Computed values

r2SCAN + T-matrix and Boltzmann transport predicts that Mg at an interstitial site in rutile germanium dioxide (charge state +2, free-carrier scattering neglected, directionally averaged) (remark: this method missed its lab check on dopants that give free carriers; the defect's scattering is probably a little low) has a threshold defect concentration (10% decrease in lattice thermal conductivity κ_lat, 300 K) of 1.3e+19 cm⁻³ and a threshold defect concentration (50% decrease in lattice thermal conductivity κ_lat, 300 K) of 2.1e+20 cm⁻³.
HSE06 (partly with r2SCAN force constants) + T-matrix and Boltzmann transport predicts that Al at an interstitial site in gallium phosphide (GaP) (defects of charge +1, ignoring scattering from mobile carriers) (remark: the same calculation in r2SCAN missed its lab check on dopants that give free carriers; the defect's scattering is probably a little low; may not be converged in the phonon mesh) has a threshold defect concentration (10% decrease in lattice thermal conductivity κ_lat, 300 K) of 1e+18 cm⁻³ and a threshold defect concentration (50% decrease in lattice thermal conductivity κ_lat, 300 K) of 2.3e+19 cm⁻³.
HSE06 (partly with r2SCAN force constants) + T-matrix and Boltzmann transport predicts that Ni at an interstitial site in α-gallium oxide (defects with charge +2 and 2 unpaired electrons, no phonon scattering by free carriers, mean over crystal directions) (remark: the same calculation in r2SCAN missed its lab check on dopants that give free carriers; the defect's scattering is probably a little low; leaves out scattering by the defect's spin or reorientation) has a threshold defect concentration (10% decrease in lattice thermal conductivity κ_lat, 300 K) of 4.5e+19 cm⁻³ and a threshold defect concentration (50% decrease in lattice thermal conductivity κ_lat, 300 K) of 7.9e+20 cm⁻³.
PBEsol (partly with r2SCAN force constants) + T-matrix and Boltzmann transport gives a substitutional Y impurity at the Ga site in gallium antimonide (GaSb) (neutral, Y relaxed off-center, resembling a vacancy-interstitial pair) (remark: the same calculation in r2SCAN missed its lab check; from a small supercell, whose images affect the defect strongly; the host's gap nearly or wholly closes in this functional) a threshold defect concentration (10% decrease in lattice thermal conductivity κ_lat, 300 K) of 1.2e+18 cm⁻³ and a threshold defect concentration (50% decrease in lattice thermal conductivity κ_lat, 300 K) of 2.6e+19 cm⁻³.
PBEsol (partly with r2SCAN force constants) + T-matrix and Boltzmann transport gives Zn at an interstitial site in magnesium oxide (MgO) (neutral charge state) (remark: the same calculation in r2SCAN missed its lab check) a threshold defect concentration (10% decrease in lattice thermal conductivity κ_lat, 300 K) of 9.7e+18 cm⁻³ and a threshold defect concentration (50% decrease in lattice thermal conductivity κ_lat, 300 K) of 1.3e+20 cm⁻³.
PBEsol (partly with r2SCAN force constants) + T-matrix and Boltzmann transport predicts that interstitial Al in 4H-SiC (P63mc) (4H polytype, charge +1, no free-carrier scattering, averaged over directions) (remark: the same calculation in r2SCAN missed its lab check on dopants that give free carriers; the defect's scattering is probably a little low; from a small supercell, whose images affect the defect strongly) has a threshold defect concentration (10% decrease in lattice thermal conductivity κ_lat, 300 K) of 3e+18 cm⁻³ and a threshold defect concentration (50% decrease in lattice thermal conductivity κ_lat, 300 K) of 5.6e+19 cm⁻³.
PBEsol (partly with r2SCAN force constants) + T-matrix and Boltzmann transport gives a substitutional Cr impurity at the In site in indium arsenide (InAs) (defect charge +1, spin moment 2 μ_B, phonon-electron scattering not included) (remark: the same calculation in r2SCAN missed its lab check on dopants that give free carriers; the defect's scattering is probably a little low; leaves out scattering by the defect's spin or reorientation; the host's gap nearly or wholly closes in this functional; sensitive to a small gap between the defect's levels) a threshold defect concentration (10% decrease in lattice thermal conductivity κ_lat, 300 K) of 1.7e+19 cm⁻³ and a threshold defect concentration (50% decrease in lattice thermal conductivity κ_lat, 300 K) of 2.8e+20 cm⁻³.
HSE06 (partly with r2SCAN force constants) + T-matrix and Boltzmann transport predicts that a substitutional Li impurity at the Ga site in gallium nitride (GaN) (uncharged, 2 unpaired electrons per defect, mean over crystal directions) (remark: the same calculation in r2SCAN missed its lab check; leaves out scattering by the defect's spin or reorientation; the change in the bonds probably reaches beyond the atoms calculated; from a small supercell, whose images affect the defect strongly; rough, as its distortion may be an artifact of one k-point) has a threshold defect concentration (10% decrease in lattice thermal conductivity κ_lat, 300 K) of 3.9e+18 cm⁻³ and a threshold defect concentration (50% decrease in lattice thermal conductivity κ_lat, 300 K) of 5.2e+19 cm⁻³.